Computed values

compound & symmetry & case & functional & remark & result \\
\hline
clean AlN(10-10) surface & - & C atom (in C3H9Si; bonded to 3 H and Si, and to Al of the surface) of reacted SiMe4 (split into C3H9Si (on Al and N) and CH3 (on Al)), adsorption density 1.08 nm⁻² & r²SCAN+rVV10 & other products may be lower & bond length C-H 1.10 Å; bond length C-Si 1.94 Å; bond length C-Al (to the surface) 2.32 Å; height above the adsorbate-free surface's top heavy atom 2.1 Å \\
rutile SnO2 & P42/mnm & interstitial Cu diffusion, path: the lowest for long-range travel along one line, charge +1 & PBEsol & not checked against measurements & lowest principal value of the saddle's elastic dipole less the ground state's orientation average (positive if it expands the crystal) -2.3 eV; middle principal value of the saddle's elastic dipole less the ground state's orientation average (positive if it expands the crystal) -2.3 eV; highest principal value of the saddle's elastic dipole less the ground state's orientation average (positive if it expands the crystal) -1.9 eV \\
a-InGaZnO (In:Ga:Zn = 3:1:2) & - & O atom (bonded to 3 In and 1 Zn; 2.89 Å from the defect) at an O vacancy holding one H (charge -1; as H on metal; the missing O was bonded to 3 In; nearest metals In at 1.5 Å, In at 2.2 Å, Ga at 2.5 Å, In at 2.7 Å and In at 3.5 Å) & LAK on r²SCAN geometries & such values missed their lab check; a learned potential made the glass; it may ionize in a larger cell; metals trap two of the electrons, and in HSE06 such forms are almost never as stable as charge +1; includes a lasting rearrangement of the glass & quadrupole coupling C_Q of ¹⁷O 1.85 MHz \\
CdCl2-type NiI2 & - & - & optB88-vdW//rev-vdW-DF2 & not checked against measurements; open d shells are described poorly without a U & harmonic free energy of formation at 200 °C (from solid Ni and I2 gas at 1 bar) -0.190 eV/atom; harmonic free energy of formation at 300 °C (from solid Ni and I2 gas at 1 bar) -0.139 eV/atom; harmonic free energy of formation at 400 °C (from solid Ni and I2 gas at 1 bar) -0.089 eV/atom \\
gaseous W(CO)4(N2)⁺ & - & doublet, cation of: tetracarbonyl(dinitrogen)tungsten & ωB97X-D3(BJ) & - & Hirshfeld charge on the W atom 0.37 e; least positive Hirshfeld charge on one carbonyl ligand 0.09 e; most positive Hirshfeld charge on one carbonyl ligand 0.12 e; Hirshfeld charge on the dinitrogen ligand 0.20 e; Hirshfeld spin population on the W atom 0.68; lowest Hirshfeld spin population on one carbonyl ligand 0.02 \\
wurtzite GaN & - & substitutional Sc impurity at the Ga site neighboring a Ga vacancy defect (Sc_Ga–Vac_Ga), net spin moment: 3 μB for charge 0, 2 μB for charge -1 & DD-r²SCAN & the spin is unsure; such values missed their lab check & vertical emission energy if radiative (electron capture at charge 0) 1.46 eV; vertical photoionization energy (electron release from charge -1) 2.66 eV; vertical emission energy if radiative (hole capture at charge -1) 1.03 eV; vertical photoionization energy (hole release from charge 0) 2.23 eV \\
Mo((CH3)3CN)2(N(CH3)2)2 adsorbed on Mo(110) precovered with 14.3 Zn per nm² & - & surface cell area 1.75 nm² & rev-vdW-DF2 & - & shortest bond from adsorbate Mo to surface Zn 3.12 Å; shortest bond from adsorbate N to surface Zn 2.12 Å; longest C-C bond length within the adsorbate 1.54 Å; longest Mo-N bond length within the adsorbate 2.18 Å; longest C-N bond length within the adsorbate 1.48 Å \\
clean monoclinic HfO2(001) surface & - & surface O atom (bonded to H and 2 Hf; donating an H bond to F; 0.1 Å above the adsorbate-free surface's top heavy atom) beside reacted HF (split into F (on Hf) and H (on O)), adsorption density 0.95 nm⁻² & r²SCAN ΔSCF on r²SCAN+rVV10 geometries & its lab check passed, but had no case like this; the surface is metastable, as it has a lower form; other products may be lower & core-level O 1s binding energy (from the vacuum level of the adsorbate-free surface, calibrated to one measured line) 537.51 eV; core-level O 1s binding-energy shift (relative to the substrate's own line) 1.46 eV; initial-state part of the O 1s shift (relative to the substrate's own line) 0.38 eV; final-state (screening) part of the O 1s shift (relative to the substrate's own line) 1.08 eV \\